Computed values

- Cs3NaMg2Pb2 (space group Pm): r²SCAN shifted to the HSE06 gap + spin-orbit coupling static refractive index n(0) 3.71, high-frequency dielectric constant 13.8, n(589 nm) 2.76, Δn (long-wavelength limit) 0.899, birefringence (λ = 589 nm) 0.535, direct-transition absorption onset at α = 1 × 10⁴ cm⁻¹ 0.48 eV
- C8H7CoN3O2S2 (space group P-1): r²SCAN+rVV10 shifted to the HSE06 gap static refractive index n(0) 1.80, high-frequency dielectric constant 3.23, n(589 nm) 1.84, Δn (long-wavelength limit) 0.331, birefringence (λ = 589 nm) 0.361, Abbe no. 26
- NaV3O7 (space group C2): r²SCAN+U shifted to the HSE06 gap static refractive index n(0) 2.20, high-frequency dielectric constant 4.83, n(589 nm) 2.40, Δn (long-wavelength limit) 0.064, birefringence (λ = 589 nm) 0.049, direct-transition absorption onset at α = 1 × 10⁴ cm⁻¹ 2.40 eV
- RbKAuAs (space group Ama2): r²SCAN+rVV10 shifted to the HSE06 gap static refractive index n(0) 2.63, high-frequency dielectric constant 6.92, n(589 nm) 3.28, Δn (long-wavelength limit) 0.557, birefringence (λ = 589 nm) 0.838, direct-transition absorption onset at α = 1 × 10⁴ cm⁻¹ 2.12 eV
- NbSe2Cl2 (space group P-1): r²SCAN+rVV10 shifted to the HSE06 gap static refractive index n(0) 2.56, high-frequency dielectric constant 6.54, n(589 nm) 2.79, Δn (long-wavelength limit) 0.198, birefringence (λ = 589 nm) 0.340, direct-transition absorption onset at α = 1 × 10⁴ cm⁻¹ 1.96 eV
- Rb3Pb2SnCl9 (space group P-3m1): r²SCAN shifted to the HSE06 gap + spin-orbit coupling static refractive index n(0) 2.05, high-frequency dielectric constant 4.21, n(589 nm) 2.21, Δn (long-wavelength limit) 0.002, birefringence (λ = 589 nm) 0.020, direct-transition absorption onset at α = 1 × 10⁴ cm⁻¹ 1.30 eV
- C8H16N2O2 (space group P2_1/c): r²SCAN+rVV10 shifted to the HSE06 gap static refractive index n(0) 1.58, high-frequency dielectric constant 2.51, n(589 nm) 1.60, Δn (long-wavelength limit) 0.079, birefringence (λ = 589 nm) 0.090, Abbe no. 43
- Rb2(O2)F2 (space group P2_1/c): r²SCAN shifted to the HSE06 gap static refractive index n(0) 1.38, high-frequency dielectric constant 1.92, n(589 nm) 1.39, Δn (long-wavelength limit) 0.075, birefringence (λ = 589 nm) 0.078, Abbe no. 60
- K2U2MoO10 (space group P21/c): r²SCAN shifted to the HSE06 gap + spin-orbit coupling static refractive index n(0) 1.87, high-frequency dielectric constant 3.50, n(589 nm) 1.92, Δn (long-wavelength limit) 0.009, birefringence (λ = 589 nm) 0.031, Abbe no. 22
- LaAsP4 (space group P2_1/m): r²SCAN shifted to the HSE06 gap static refractive index n(0) 3.27, high-frequency dielectric constant 10.7, n(589 nm) 3.73, Δn (long-wavelength limit) 0.196, birefringence (λ = 589 nm) 0.385, direct-transition absorption onset at α = 1 × 10⁴ cm⁻¹ 1.46 eV
- Ca2CeHfP4 (space group P2/m): r²SCAN shifted to the HSE06 gap static refractive index n(0) 4.02, high-frequency dielectric constant 16.2, n(589 nm) 3.27, Δn (long-wavelength limit) 0.561, birefringence (λ = 589 nm) 0.306, direct-transition absorption onset at α = 1 × 10⁴ cm⁻¹ 0.81 eV
- C6H38B2MgN18 (space group R-3): r²SCAN+rVV10 shifted to the HSE06 gap static refractive index n(0) 1.62, high-frequency dielectric constant 2.64, n(589 nm) 1.64, Δn (long-wavelength limit) 0.024, birefringence (λ = 589 nm) 0.023, Abbe no. 45
- NaNO (space group P21/c): r²SCAN shifted to the HSE06 gap static refractive index n(0) 1.66, high-frequency dielectric constant 2.76, n(589 nm) 1.70, Δn (long-wavelength limit) 0.239, birefringence (λ = 589 nm) 0.267, Abbe no. 26
- SrCdBiH (space group P4/nmm): r²SCAN shifted to the HSE06 gap static refractive index n(0) 3.46, high-frequency dielectric constant 12.0, n(589 nm) 4.62, Δn (long-wavelength limit) 0.112, birefringence (λ = 589 nm) 0.174, direct-transition absorption onset at α = 1 × 10⁴ cm⁻¹ 1.47 eV
- NaLa2OsO6 (space group P2_1/c): r²SCAN shifted to the HSE06 gap static refractive index n(0) 2.15, high-frequency dielectric constant 4.61, n(589 nm) 2.23, Δn (long-wavelength limit) 0.072, birefringence (λ = 589 nm) 0.108, direct-transition absorption onset at α = 1 × 10⁴ cm⁻¹ 2.79 eV
- HoWB4 (space group Pbam): r²SCAN shifted to the HSE06 gap static refractive index n(0) 5.36, high-frequency dielectric constant 28.7, n(589 nm) 3.81, Δn (long-wavelength limit) 0.443, birefringence (λ = 589 nm) 0.565, direct-transition absorption onset at α = 1 × 10⁴ cm⁻¹ 0.59 eV
- Lu6WO12 (space group R-3): r²SCAN shifted to the HSE06 gap static refractive index n(0) 2.05, high-frequency dielectric constant 4.21, n(589 nm) 2.10, Δn (long-wavelength limit) 0.033, birefringence (λ = 589 nm) 0.034, Abbe no. 33
- Ce3CrN6 (space group Cmc2_1): r²SCAN shifted to the HSE06 gap static refractive index n(0) 3.09, high-frequency dielectric constant 9.56, n(589 nm) 3.65, Δn (long-wavelength limit) 0.128, birefringence (λ = 589 nm) 0.172, direct-transition absorption onset at α = 1 × 10⁴ cm⁻¹ 2.42 eV
- acetic acid (C2H4O2) (space group Pna2_1): r²SCAN+rVV10 shifted to the HSE06 gap static refractive index n(0) 1.52, high-frequency dielectric constant 2.32, n(589 nm) 1.54, Δn (long-wavelength limit) 0.117, birefringence (λ = 589 nm) 0.123, Abbe no. 68
- pseudowollastonite-type strontium metagermanate (space group C2/c): r²SCAN shifted to the HSE06 gap static refractive index n(0) 1.68, high-frequency dielectric constant 2.83, n(589 nm) 1.70, Δn (long-wavelength limit) 0.075, birefringence (λ = 589 nm) 0.079, Abbe no. 50
- Mn3W(PO4)6 (space group R3): r²SCAN+U shifted to the HSE06 gap static refractive index n(0) 1.99, high-frequency dielectric constant 3.95, n(589 nm) 2.09, Δn (long-wavelength limit) 0.010, birefringence (λ = 589 nm) 0.012, Abbe no. 11
- CsTi(SO4)2 (space group P-1): r²SCAN+U shifted to the HSE06 gap static refractive index n(0) 1.63, high-frequency dielectric constant 2.65, n(589 nm) 1.65, Δn (long-wavelength limit) 0.022, birefringence (λ = 589 nm) 0.025, Abbe no. 38
- AcPaSi2O8 (space group I-4m2): r²SCAN shifted to the HSE06 gap static refractive index n(0) 1.90, high-frequency dielectric constant 3.62, n(589 nm) 1.95, Δn (long-wavelength limit) 0.087, birefringence (λ = 589 nm) 0.093, Abbe no. 26
- AgCuMgF6 (space group P-31c): r²SCAN shifted to the HSE06 gap static refractive index n(0) 2.53, high-frequency dielectric constant 6.41, n(589 nm) 0.00, Δn (long-wavelength limit) 0.098, birefringence (λ = 589 nm) 0.000, direct-transition absorption onset at α = 1 × 10⁴ cm⁻¹ 1.20 eV